Calculated properties

alpha-quartz GeO2 (space group P3121), Al on Ge's site next to F on O's site, charge +1, spin 1/2, about C1 symmetry, nucleus: Ge with 4 O at 1.73 to 1.74 Å, 3.54 Å from the atom with the most spin / PBEsol on HSE06 geometries (remark: HSE06, which gave the structure, may spread the hole too far) / quadrupole coupling eQVzz/h of ⁷³Ge: -6.30 MHz / net spin on the atom (in its Voronoi cell): -0.002 electrons